Calculated properties

Ta2CuAl (Pmmm) was studied in LDA (VWN), where its density of states within about 0.2 eV of the Fermi energy equals 0.541 states/eV per atom and its average vF equals 3.816 10⁵ m/s.
the alpha-Ga(0 0 1) surface (slab thickness = 13.4 Å) was studied in RPBE (remark: doubtful: it includes the strain energy of another functional's geometry), where its surface energy equals 0.43 J m-2. In experiments on Ga (Cmce), the mean surface energy is 0.77 J/m² (293 K).
The (11-20) surface of InGa3AlP5 (R3m) (3.9 Å film) was studied in DFT-r2SCAN, where its average nearest-neighbor distance ⟨dNN⟩ equals 2.303 Å, its z_max − z_min of the slab's atomic positions equals 2.745 Å and its minimum atomic pair distance r_min equals 2.277 Å.
Within DFT-PBE, the NbAs(1 0 0) surface (I41md) (slab thickness = 6.9 Å) is found to have a workfunction of 4.55 eV.
Within DFT-HSE06, NaBiZrTiO6 (Cm) (remark: doubtful: it includes the strain energy of another functional's geometry) is found to have an E_mix (ref. NaBiTi2O6 and NaBiZr2O6, both C2/m) of 2.440 meV per atom.
Within DFT (LDA), the (100) surface of theta-Al2O3 (C2/m) (5.8 Å film) is found to have an EA of 3.27 eV. Experimentally, Al2O3 (phase not stated) has an electron affinity of 1.92 eV.
Within DFT-PBE, a neutral Zn vacancy (site 5 of 5) in ZnS (Cm) (30 atoms per supercell) is found to have an avg. 1NN radial relaxation around the defect (+ outward, − inward) of -0.027 Å and a largest atomic shift in the host crystal of 0.074 Å.
Within DFT-PBEsol, the (110) surface of B2 AgSc (Pm-3m) (9.6 Å film) is found to have a workfunction of 3.66 eV.
Within DFT-PBE, substitutional I on the Se site (site 3 of 3) in a sheet of MoW2S3Se3 (x_I = 11.1%) is found to have a net spin magnetic moment per cell of 1 μB and a largest local spin magnetic moment μ_spin of 0.591 μB.
A freestanding sheet of MoW2S5Se (Cm) (1-layer slab) was studied in DFT (LDA) (remark: doubtful), where its VBM depth below vacuum equals 6.05 eV.
Within DFT-PBE, a neutral Be vacancy in Co2BeSi (Fm-3m) (32-atom cell, μi = μi(pure element)) (remark: doubtful: it includes the strain energy of another functional's geometry) is found to have an E_f of 1.03 eV.
The (111) surface of L12 PtNi3 (Pm-3m) (8.3 Å film) was studied in DFT (LDA), where its workfunction equals 5.36 eV.